At the hybrid DFT (HSE06) level, the (100) surface of YTaO4 (Pmn21) (8.9 Å film) shows a surface energy of 1.03 J/m2.